DFT results

Q: What does PBE0-D3(BJ) on r2SCAN+rVV10 geometries give for one CO molecule in a-SiO2 with OH:Si = 1:6 (Si36O75H6 cell) (remark: not checked against measurements; the glass is a bond-switching model; in some cells one of the path's saddles is unconfirmed, so the barrier may be too low, or what the saddle joins is unconfirmed, or the top is approximate, as no saddle converged)?
A: The median percolation barrier for permeation through 5 glass cells, each measured from the free gas is 0.65 eV and the median diffusion activation energy E_D (5 cells, maximum along the most favourable pathway through the glass, measured from the most stable site) is 0.96 eV.

Task: estimate the unimolecular rate theory on CCSD(T)//PBE0-D3(BJ) result for gaseous HCOOH (10 Pa in 100 Pa N2) (remark: the same calculation in ωB97M-V missed its lab check on main-group rates).
Answer: log10 of the total first-order rate constant for one-step unimolecular decomposition, in s⁻¹, at 100 °C -26.6, log10 of the total first-order rate constant for one-step unimolecular decomposition, in s⁻¹, at 200 °C -18.4, log10 of the total first-order rate constant for one-step unimolecular decomposition, in s⁻¹, at 300 °C -13.1, log10 of the total first-order rate constant for one-step unimolecular decomposition, in s⁻¹, at 400 °C -9.3 and temperature needed for one-step unimolecular decomposition at a total rate of 0.01 s⁻¹ 770 °C

Q: What does harmonic transition-state theory on RPBE//rev-vdW-DF2 give for the reaction Rh(chd)* → Rh* + chd* on Rh(211) (chd: 1,3-cyclohexadiene)?
A: The log10 of the forward rate coefficient in s⁻¹ at 200 °C is 3.0, the log10 of the forward rate coefficient in s⁻¹ at 300 °C is 4.6, the log10 of the forward rate coefficient in s⁻¹ at 400 °C is 5.8 and the log10 of the reverse reaction rate per site in s⁻¹ at unit coverages and 300 °C is 3.5.

Q: What does LAK on r2SCAN geometries give for an O atom (neighbours Zn at 2.02 Å (which has 4 O), In at 2.09 Å (6 O), In at 2.11 Å (4 O), Zn at 2.15 Å (5 O); 2.71 Å from the defect) at an O vacancy (charge +1; the missing O was bonded to 4 In; nearest metals In at 1.9 Å, In at 2.1 Å, In at 2.5 Å, Zn at 2.9 Å and In at 2.9 Å) in amorphous In-Zn oxide (In:Zn = 1:2) (remark: a learned potential made the glass; it may ionize in a larger cell; this form is never the stable one in HSE06)?
A: The N_s↑ − N_s↓ in the atom's PAW sphere is 0.007 electrons and the n_p↑ − n_p↓ within the atomic PAW sphere is 0.056 electrons.